Calculated properties

TaMoCN (space group P3m1)
functional: r2SCAN+rVV10
N(E$_{F}$): 0.230 states/eV per atom
average electron speed at the Fermi level: 3.652 10⁵ m/s